the gas-phase ion-pair formation e⁻ + SiH2ClI → SiH2Cl⁺ + I⁻ + e⁻ by ωB97M-V//ωB97X-D3(BJ) (remark: not checked against measurements) → thermochemical onset at 0 K 7.96 eV
α-gallium(III) nitride, platinum on the gallium site, overall spin moment 2 μB when the defect charge is +1, 3 μB when it is 0 by r2SCAN (remark: such values missed their lab check) → Franck–Condon energy E<sub>FC</sub> in final charge state +1, from the ground-state geometry of initial charge state 0 0.44 eV, Huang–Rhys factor S for relaxation in charge state +1 from the geometry of charge state 0 13, 1D effective phonon energy ħΩ, charge +1, +1/0 CCD 27 meV, Franck–Condon energy E<sub>FC</sub> in final charge state 0, from the ground-state geometry of initial charge state +1 0.53 eV, Huang–Rhys factor S for relaxation in charge state 0 from the geometry of charge state +1 15, 1D effective phonon energy ħΩ, charge 0, +1/0 CCD 29 meV